Simulation summary

| compound | symmetry | method | ΔH<sub>f</sub> [eV per atom] |
|---|---|---|---|
| Ca2 F1 P1 | Pnma | r2SCAN | -2.43 |
| Zn3Al2SeS5 | R3 | HSE06 | -1.05 |
| Na2 O7 Te1 U1 | Ama2 | r2SCAN | -2.25 |
| Ba2 Rh2 Sn1 | Immm | r2SCAN | -0.45 |